Computed values

* Au [Fm-3m], La on Au's site at the coherent twin boundary on (111), relative to its site in the bulk: RPBE on rescaled r2SCAN geometries (VASP) (remark: not checked against measurements) segregation energy in a hexagonally stacked layer 0.0 Å from the fault centre -0.066 eV, segregation energy in a cubic-stacked layer 2.4 Å from the fault centre -0.043 eV
* cadmium selenide [P63mc, No. 186], Mg_Cd at the (0001) I2 stacking fault, 0 charge state, referenced to the corresponding site in the bulk: PBEsol on rescaled r2SCAN geometries (VASP) (remark: not checked against measurements) segregation energy in a cubic-stacked layer 0.4 Å from the fault centre towards the cation face 0.009 eV, site energy at 3.1 Å from the fault center toward the anion face (cubic stacking) 0.003 eV